Computed values

r2SCAN on HSE06 geometries gives C on O's site next to Si on Hf's site in HfO2 (space group Pca21) (charge -1, spin 1/2, on the O site with 4 Hf at a mean 2.18 Å, about C1 symmetry, nucleus: O with 4 Hf at 2.11 to 2.29 Å, 2.75 Å from the atom with the most spin) (remark: this charge is never the stable one; the electron may be partly the host's own) a Voronoi spin population of the atom of 0.034 electrons.
r2SCAN on HSE06 geometries gives the Sc<sub>Si</sub> defect in 4H-silicon carbide (4H polytype, charge 0, spin 1/2, on the quasi-cubic site of Si, about Cs symmetry, nucleus: C with 3 Si at 1.83 to 1.84 Å and 1 Sc at 2.11 Å, 3.57 Å from the atom with the most spin, mean of 2 alike) a Voronoi spin population of the atom of 0.044 electrons.